Calculated properties

monoclinic Fe4 Pd2 Pt3 (C2/m), (100)-oriented surface, 8.0 Å thick by PBEsol -> work function 4.72 eV
VW3CN3 (P3m1), (11-20) surface, 7.1 Å film by PBEsol -> work function 4.68 eV
tetragonal Ti1 Zn1 Zr4 (P4/mmm), (110)-oriented surface, 6.5 Å thick by SG4 -> work function 3.82 eV
tetragonal Ag1 Pd1 Sr2 (P4/mmm), (110)-oriented surface, 10.6 Å thick by PBEsol -> work function 2.53 eV
tetragonal Co3 Mn4 Rh1 (I4/mmm), (100)-oriented surface, 8.1 Å thick by r²SCAN+rVV10 -> work function 4.42 eV
monoclinic Cu3 La1 P2 (C2/m), (100)-oriented surface, 6.6 Å thick by r2SCAN -> work function 3.05 eV
orthorhombic Co1 Ru1 Si2 Ti2 (Pmn21), (100)-oriented surface, 5.7 Å thick by PBEsol -> work function 4.55 eV
rhombohedral Au2 Sb1 Te1 (R-3m), (11-20)-oriented surface, 6.1 Å thick by r2SCAN -> work function 4.47 eV
monoclinic Al1 Cu4 Ti2 W1 (P21/m), (100)-oriented surface, 11.6 Å thick by r2SCAN -> work function 3.34 eV
Ce1 Cu2 Si2, slab cut parallel to the (100) plane, ~8 Å thick, outermost Ce replaced by Y by HSE12s -> work function 4.29 eV
TiNbMoCo (Imm2), (100) surface, 6.4 Å film by r2SCAN -> work function 3.93 eV
rhombohedral Sn1 Y4 Zn3 (R-3m), (10-10)-oriented surface, 5.8 Å thick by r2SCAN -> work function 3.38 eV